Computed values

ordered Hf₀.₅Zr₀.₅Nb (Cmm2) was studied in PET-OMat-S (machine-learned potential), where its formation enthalpy equals 0.08 eV/atom. Within SCAN+rVV10, a sheet of CaTlSCl is found to have a theoretical direct band gap of 3.500 eV. A freestanding sheet of SiP (bilayer, parallel stacking, P over P) was studied in HSEsol, where its electron affinity equals 4.42 eV. Mg₂NiAl (P6₃/mmc) was studied in EAM (force field), where its C44 equals 25.85 GPa, its largest normal-mode wavenumber at the simulation cell's Brillouin-zone center equals 309.2 cm^-1, its Poisson's ratio (Voigt–Reuss–Hill average) equals 0.389, its polycrystalline longitudinal sound velocity equals 5.504 km/s, its polycrystalline shear wave velocity equals 2.343 km/s and its elastic-constant Debye temperature TD equals 295.3 K. Nb₂Fe (I4/mcm) was studied in SevenNet-l3i5 (machine-learned potential), where its volume equals 16.0 Å^3/atom. fergusonite LuNbO₄ (C2/c) was studied in DFT (PBEsol), where its harmonic mean of the directional hole effective masses equals 1.756 m₀. ScAlTe₃ (Imm2) (superlattice period 1 + 1) was studied in DFT (PBEsol), where its electron effective mass m* equals 1.14 m₀. Within DFT (PBEsol), CsScO₂ (R-3m) is found to have a harmonic mean of the directional hole effective masses of 0.972 m₀, a Voigt–Reuss–Hill shear modulus of 57.82 GPa, a VRH-averaged elastic modulus E of 146.1 GPa, a C11 of 222.7 GPa, a C12 of 67.74 GPa and a C13 of 35.04 GPa.